DFT (r2SCAN) run on monoclinic Y₄Pd₂In₅ (P2/m, #10) finished: electrons per atom (filled shells, Y 4d) = 2.0, band centre from the Fermi level (filled shells, Y 4d) = -2.22 eV, electrons per atom (filled shells, Pd 4d) = 9.3, band centre from the Fermi level (filled shells, Pd 4d) = -3.55 eV, electrons per atom (filled shells, In 5s) = 1.1, band centre from the Fermi level (filled shells, In 5s) = -5.60 eV
r2SCAN+U run on MgFe3O(PO4)3 (P21/m) finished: electrons per atom (filled shells, Fe 3d) = 5.6, band centre from the valence band top (filled shells, Fe 3d) = -5.72 eV, electrons per atom (filled shells, P 3p) = 1.0, band centre from the valence band top (filled shells, P 3p) = -5.38 eV, electrons per atom (filled shells, O 2p) = 5.1, band centre from the valence band top (filled shells, O 2p) = -3.15 eV